We ran r2SCAN on Pt2W (Cmcm) and found that its formation enthalpy is -0.34 eV/atom.
When CdS6Zn5 (R3m) is calculated with HSE06 (remark: doubtful: it includes the strain energy of another functional's geometry), the formation enthalpy is -0.93 eV/atom.
When HfMoNiTi (P4mm) is calculated with r2SCAN, the density is 10.01 g/cm³, the average nearest-neighbour interatomic distance is 2.704 angstrom, the lattice parameter a is 3.197 angstrom, the c-axis lattice parameter is 6.188 angstrom and the mean distance d_avg of the 14 nearest atoms from the Ni site is 2.916 angstrom.
When FeRh2Zr3 (P4/mmm) is calculated with TM, the average volume per atom is 17.0 Å^3/atom.